Calculated properties

o-hafnia in Pca2₁, #29, Si-for-Hf substitution next to a N-for-O substitution, charge 0, spin 1/2, on the O site with 3 Hf at a mean 2.10 Å, about C1 symmetry, nucleus: Hf with 6 O at 2.10 to 2.22 Å and 1 N at 2.24 Å, 2.24 Å from the atom with the most spin
functional: HSE06
remark: this charge is never the stable one; the electron may be partly the host's own
net spin within the atom's Voronoi cell: -0.003 electrons
s contribution to the site's PAW-sphere spin magnetisation: -0.001 electrons
PAW-sphere p spin population of the atom: -0.001 electrons
d contribution to the site's PAW-sphere spin magnetisation: -0.005 electrons